DFT results

r²SCAN+rVV10 run on (0001)-oriented RbPt3In5Ga surface (P3m1, #156) finished: surface energy γ = 0.48 J/m²
r2SCAN run on (111)-oriented Sr16Bi8Sc6InRhO48 surface (P-1, #2) (remark: may be polar) finished: surface energy γ = 1.24 J/m²
LDA run on (151)-oriented YPd4HgCd surface (Cmmm, #65) finished: surface energy γ = 1.48 J/m²
r2SCAN run on Ge3Te2O12 (P-6), (20-21) surface (remark: may be polar) finished: surface energy γ = 0.82 J/m²